Task: estimate the DFT (r2SCAN) result for indium incorporated on the hafnium sublattice complexed with hydrogen at an interstitial site (In_{Hf}–H_{i}) in monoclinic HfO2 in P2_1/c (charge 0, atom: O with 1 H at 0.98 Å, 2 Hf at 2.16 to 2.25 Å and 1 In at 2.22 Å, 1.0 Å from the defect).
Answer: net Bader charge on O in the ground state -1.32 e and defect-induced change in the Bader charge on oxygen -0.03 e

Task: estimate the DFT (r2SCAN) result for an aluminum vacancy defect complexed with hydrogen at an interstitial site (Vac_{Al}–H_{i}) in alpha-Al2O3 (charge state -2).
Answer: Q_O (Bader, single atom at r = 1.4 Å from the defect centre) -1.57 e, ⟨q_Bader⟩ over 2 O atoms at 2.0 Å from the defect centre -1.64 e, ⟨q_Bader⟩ over 2 O atoms at 2.3 Å from the defect centre -1.65 e, Q_Al (Bader, single atom at r = 2.5 Å from the defect centre) 2.51 e, Q_O (Bader, single atom at r = 2.6 Å from the defect centre) -1.64 e and Q_Al (Bader, single atom at r = 2.7 Å from the defect centre) 2.51 e

Task: estimate the DFT (r2SCAN) result for N on O's site next to N on O's site in β-Ga2O3 in C2/m (charge 0, on the O site with 3 Ga at 1.84 to 1.94 Å).
Answer: ⟨q_Bader⟩ over 2 O atoms at 5.1 Å from the defect centre -1.31 e

Q: What does DFT (r2SCAN) give for interstitial O in hexagonal La2O3 in P-3m1 (charge 0, on the O site with 6 La at 2.73 Å)?
A: The Q_O (Bader, single atom at r = 4.7 Å from the defect centre) is -1.36 e and the Q_O (Bader, single atom at r = 5.5 Å from the defect centre) is -1.36 e.

Task: estimate the r²SCAN on r²SCAN+rVV10 geometries result for an O atom (bonded to V; accepting an H bond from O) of intact adsorbed VOCl3 on α-cristobalite SiO2(101) slab with single (Q3) silanols at a coverage of 4.9 nm⁻² (adsorbed at an areal density of 0.61/nm²).
Answer: O Bader charge (ground state) -0.68 e, QTAIM charge of O in the presence of the core hole, including the hole's charge -0.46 e and core-hole-induced increase in the adsorbate's Bader electron count (overestimates CT) 0.13

Q: What does r²SCAN on r²SCAN+rVV10 geometries give for an O atom (bonded to C; the higher in binding energy of 2 such; one of 2 alike) of gaseous pentacarbonyliron (Fe(CO)5) (single molecule in vacuum)?
A: The O Bader charge (ground state) is -1.13 e and the QTAIM charge of O in the presence of the core hole, including the hole's charge is -0.66 e.

Task: estimate the r²SCAN on r²SCAN+rVV10 geometries result for an O atom (bonded to C) of intact adsorbed CO on bare NiAl (110) substrate (adsorbed at an areal density of 1.08/nm²).
Answer: O Bader charge (ground state) -1.14 e, QTAIM charge of O in the presence of the core hole, including the hole's charge -0.73 e and core-hole-induced increase in the adsorbate's Bader electron count (overestimates CT) 0.97

Q: What does r²SCAN on r²SCAN+rVV10 geometries give for a surface O atom (bonded to 2 H and Al; donating an H bond to Cl, donating an H bond to O; level with the adsorbate-free surface's top heavy atom) beside intact adsorbed HfCl4 on OH-terminated AlN(0001) with H2O replacing OH on one in four of the top Al atoms (adsorbed at an areal density of 1.00/nm²) (remark: the slab has an unscreened polarization field; the surface is metastable, as it has a lower form; at best metastable, as a reacted form is lower; a bond of the surface opens)?
A: The O Bader charge (ground state) is -1.45 e and the QTAIM charge of O in the presence of the core hole, including the hole's charge is -0.90 e.

Q: What does r²SCAN on r²SCAN+rVV10 geometries give for an O atom (in a molecule with no bond to the surface; bonded to C; accepting an H bond from O) of intact adsorbed acetic acid on Si(100)-2×1 surface saturated with H–Si–Si–OH dimers, all oriented the same way within a row (adsorbed at an areal density of 0.85/nm²) (remark: at best metastable, as a reacted form is lower)?
A: The O Bader charge (ground state) is -1.25 e, the QTAIM charge of O in the presence of the core hole, including the hole's charge is -0.71 e and the core-hole-induced increase in the adsorbate's Bader electron count (overestimates CT) is 0.10.

Q: What does DFT (r2SCAN) give for rhodium incorporated on the hafnium sublattice (Rh_{Hf}) in ordered Hf0.5Zr0.5O2 in Pc (polar orthorhombic phase, Hf and Zr in alternate (001) planes, charge -1, atom: O with 1 Hf at 2.02 Å and 2 Zr at 2.02 to 2.14 Å, 2.9 Å from the defect)?
A: The net Bader charge on O in the ground state is -1.27 e and the defect-induced change in the Bader charge on oxygen is 0.07 e.

Q: What does r²SCAN on r²SCAN+rVV10 geometries give for an O atom (in ClMoO2; bonded to Mo, and to Pd of the surface) of the adsorbed product of the step MoO2Cl2 → MoO2Cl* + Cl* on clean Pd(111) surface (adsorbed at an areal density of 0.95/nm²) (remark: the product may have lower forms)?
A: The O Bader charge (ground state) is -0.84 e, the QTAIM charge of O in the presence of the core hole, including the hole's charge is -0.61 e and the core-hole-induced increase in the adsorbate's Bader electron count (overestimates CT) is 0.81.

Task: estimate the DFT (r2SCAN) result for P on Ge's site in alpha-quartz GeO2 in P3121 (charge +1).
Answer: ⟨q_Bader⟩ over 4 O atoms at 1.5 Å from the defect centre -1.45 e, ⟨q_Bader⟩ over 4 Ge atoms at 3.1 Å from the defect centre 2.54 e, ⟨q_Bader⟩ over 4 O atoms at 3.4 Å from the defect centre -1.25 e, ⟨q_Bader⟩ over 2 O atoms at 3.6 Å from the defect centre -1.26 e and Q_O (Bader, single atom at r = 4.0 Å from the defect centre) -1.25 e

Task: estimate the r²SCAN on r²SCAN+rVV10 geometries result for an O atom (bonded to C, and to W of the surface) of intact adsorbed CO2 on clean W(110) surface (adsorbed at an areal density of 0.88/nm²) (remark: at best metastable, as a reacted form is lower).
Answer: O Bader charge (ground state) -1.17 e, QTAIM charge of O in the presence of the core hole, including the hole's charge -0.76 e and core-hole-induced increase in the adsorbate's Bader electron count (overestimates CT) 0.77

Task: estimate the DFT (r2SCAN) result for hydrogen at an interstitial site complexed with oxygen at an interstitial site (H_{i}–O_{i}) in diamond-cubic Ge in Fd-3m (at the measured lattice, charge +1, atom: O with 1 H at 0.98 Å and 2 Ge at 1.91 Å, part of the defect).
Answer: net Bader charge on O in the ground state -1.27 e

Task: estimate the r²SCAN on r²SCAN+rVV10 geometries result for a surface O atom (bonded to 3 Mo, and to Al of the adsorbate; 0.1 Å above the adsorbate-free surface's top heavy atom) beside intact adsorbed AlMe3 on Mo(110)-(2×1) with 0.5 ML of O in threefold hollow sites (adsorbed at an areal density of 0.89/nm²) (remark: at best metastable, as a reacted form is lower).
Answer: O Bader charge (ground state) -1.34 e and QTAIM charge of O in the presence of the core hole, including the hole's charge -0.88 e

Task: estimate the r²SCAN on r²SCAN+rVV10 geometries result for an O atom (bonded to C and Ti; one of 4 alike) of gaseous tetrakis(tert-butoxo)titanium (Ti(OtBu)4) (single molecule in vacuum).
Answer: O Bader charge (ground state) -1.16 e, QTAIM charge of O in the presence of the core hole, including the hole's charge -0.70 e and CLS_max − CLS_min for O 1s over like atoms (initial state) 0.41 eV

Q: What does DFT (r2SCAN) give for aluminum incorporated on the zirconium sublattice (Al_{Zr}) in baddeleyite (ZrO2) (charge state -1)?
A: The ⟨q_Bader⟩ over 3 O atoms at 1.9 Å from the defect centre is -1.39 e, the Q_O (Bader, single atom at r = 2.0 Å from the defect centre) is -1.43 e, the ⟨q_Bader⟩ over 2 O atoms at 2.1 Å from the defect centre is -1.41 e, the Q_O (Bader, single atom at r = 2.8 Å from the defect centre) is -1.30 e, the Q_Zr (Bader, single atom at r = 3.1 Å from the defect centre) is 2.65 e and the Q_Zr (Bader, single atom at r = 3.3 Å from the defect centre) is 2.65 e.

Q: What does r²SCAN on r²SCAN+rVV10 geometries give for an O atom (in AlClHO; bonded to H and Al, and to Zn of the surface) of the adsorbed product of the step O-AlCl2* + H2O → O-AlCl(OH)* + HCl (earlier: AlCl3 monomer binds at O-H and loses Cl as HCl) on amorphous InGaZnO4 with 6.9 OH groups/nm² (adsorbed at an areal density of 0.86/nm²) (remark: one small patch, and a learned potential made the glass; the surface is metastable, as it has a lower form; the product may have lower forms)?
A: The O Bader charge (ground state) is -1.44 e, the QTAIM charge of O in the presence of the core hole, including the hole's charge is -1.04 e and the core-hole-induced increase in the adsorbate's Bader electron count (overestimates CT) is 0.19.

Q: What does DFT (r2SCAN) give for an O atom (bonded to 3 Al at 1.74 to 1.82 Å; 3.9 Å into the amorphous Al2O3 from the electrode's outer plane) in a stack of amorphous Al2O3 between TiN(001) electrodes (remark: one small model of the interface; the stack has a lower, rebuilt form)?
A: The O Bader charge (ground state) is -1.73 e and the change in the atom's electron count on creating its core hole, for bands within about 1 eV of the Fermi level is 0.00.

Q: What does r²SCAN on r²SCAN+rVV10 geometries give for an O atom (bonded to C and 2 Al; one of 2 alike) of gaseous isopropoxodimethylaluminium dimer ([AlMe2(OiPr)]2) (single molecule in vacuum)?
A: The O Bader charge (ground state) is -1.44 e and the QTAIM charge of O in the presence of the core hole, including the hole's charge is -0.83 e.

Q: What does r²SCAN on r²SCAN+rVV10 geometries give for an O atom (bonded to H, and to 3 Cu of the surface) of intact adsorbed OH on clean Cu(111) surface (adsorbed at an areal density of 1.14/nm²)?
A: The O Bader charge (ground state) is -1.26 e, the QTAIM charge of O in the presence of the core hole, including the hole's charge is -0.87 e and the core-hole-induced increase in the adsorbate's Bader electron count (overestimates CT) is 0.46.

Q: What does DFT (r2SCAN) give for an O atom (bonded to 1 Al at 1.75 Å and 1 Ta at 1.86 Å with an angle of 132°; 3.4 Å from the defect's centre; 2.0 Å into the amorphous Al2O3 from the electrode's outer plane) at an O vacancy (2.0 Å into the amorphous Al2O3 from the electrode's outer plane) in a stack of TaN(001)/a-Al2O3/TaN(001) stack with 4.8 extra O atoms per nm² (remark: one small model of the interface; the stack has a lower, rebuilt form; a lower structure may be missing)?
A: The O Bader charge (ground state) is -1.36 e and the change in the atom's electron count on creating its core hole, for bands within about 1 eV of the Fermi level is 0.00.

Q: What does DFT (r2SCAN) give for O migration by the interstitial mechanism in Al in Fm-3m (at the highest saddle for diffusion in three dimensions, O next to 4 Al)?
A: The Bader charge on O is -1.86 e and the volume of the O atom's Bader basin is 12.8 Å^3.

Task: estimate the DFT (r2SCAN) result for phosphorus incorporated on the silicon sublattice (P_{Si}) in sinoite (Si2N2O) (charge -1, atom: O with 1 P at 1.61 Å and 1 Si at 1.65 Å, 1.6 Å from the defect).
Answer: net Bader charge on O in the ground state -1.59 e and defect-induced change in the Bader charge on oxygen 0.05 e